Task: estimate the PET-OMat-S (machine-learned potential) result for YAg2B2C (space group I4/mmm).
Answer: softest optical mode frequency at q = 0 (negative if unstable) 28.85 1/cm

Task: estimate the DFT (PBEsol) result for In3GaN4 (space group R-3m, No. 166).
Answer: softest optical mode frequency at q = 0 (negative if unstable) 86.69 1/cm

Q: What does DFT (PBE) give for RhSe2 (rhodium diselenide) (space group P42/mnm, No. 136)?
A: The softest optical mode frequency at q = 0 (negative if unstable) is -97.51 1/cm.

Task: estimate the DFT (PBEsol) result for layered hexagonal MgMoN2 (-1% (0001) biaxial strain).
Answer: softest optical mode frequency at q = 0 (negative if unstable) 125.1 1/cm, isotropic average of the lattice thermal conductivity tensor at 300 K 61.69 W/mK, in-plane (⊥ c) lattice thermal conductivity at 300 K 76.62 W/mK, lattice thermal conductivity in the c direction at 300 K 31.84 W/mK and average lattice thermal conductivity of the isotopically pure crystal at 300 K 77.00 W/mK